Calculated properties

(2×1) Si(100) with one fluorine atom chemisorbed on each atom of the surface dimers, etch step (*Si)2(*SiF)SiF + NF3(g) → (*Si)(*SiF)SiF2 + *Si(NF2) (NF3 breaking the Si-Si back bond), 1.18 nm² surface cell
functional: r²SCAN+rVV10
vibrational zero-point correction to ΔE_ads of the unreacted molecule: 0.02 eV

bare wurtzite ZnO(10-10), etch step SF4(g) → F (on 2 Zn) + SF3 (on 1 O) (SF4 breaking its S-F bond), 1.34 nm² cell
functional: r²SCAN+rVV10
remark: the adsorbed state is a chemically bound adduct; the path starts from an adduct
vibrational zero-point correction to ΔE_ads of the unreacted molecule: -0.01 eV

Ta(110) clean surface, reaction AlMe2(OiPr) → AlMe(OiPr)* + Me* (dissociative adsorption), 1.23 nm² surface cell
functional: r²SCAN+rVV10
zero-point vibrational contribution to ΔE_ads in the pre-reaction state: -0.01 eV
zero-point correction to ΔE_rxn, from the separated reactants to the product: -0.04 eV

otherwise clean GaP(001) 2×4 surface with mixed dimers, reaction AsH3(g) + Cl* → AsH2* + HCl(g) (exchange with a surface group; the molecule's H atom bonds to the surface group's Cl atom, and the rest of the molecule stays on the surface) at a surface Ga atom, H adsorbed on a neighboring P atom, simulation cell of 2.36 nm²
functional: r²SCAN+rVV10
remark: includes a rearrangement of the surface; that state lies past the path's highest saddle
ΔZPE_ads (pre-reaction state): 0.05 eV

clean Ge(111)-(2×2) with adatoms, reaction AsCl3(g) → AsCl2* + Cl* (dissociative adsorption; AsCl2 goes to the Ge rest atom and Cl to the Ge adatom) at an adatom and the nearest rest atom (bare Ge and bare Ge), 1.66 nm² surface cell
functional: r²SCAN+rVV10
zero-point vibrational contribution to ΔE_ads in the pre-reaction state: 0.00 eV
zero-point correction to ΔE_rxn, from the separated reactants to the product: 0.03 eV

H-covered InN(0001), reaction Zn(C2H5)2(g) + H* → ZnC2H5* + C2H6(g) (exchange with a surface group; the molecule's C atom bonds to the surface group's H atom, and the rest of the molecule stays on the surface) at a surface In atom, H on three top atoms in four, 1.30 nm² cell
functional: r²SCAN+rVV10
zero-point vibrational contribution to ΔE_ads in the pre-reaction state: 0.02 eV
difference in zero-point energy between the separated products and the separated reactants (products minus reactants): 0.13 eV

am-HfO₂ with 6.7 F per nm² of surface, ligand transfer F* + CCl4 → Cl* + CFCl3, which hands Cl to a top Hf atom (originally bonded to 5 F and 1 O), 1.19 nm² surface cell
functional: r²SCAN+rVV10
remark: one patch of a glass that a learned potential made; the surface is metastable, as it has a lower form
change in zero-point energy on adsorption, before reaction: 0.02 eV
reaction ZPE change, ΔZPE_rxn (separated products minus separated reactants): 0.02 eV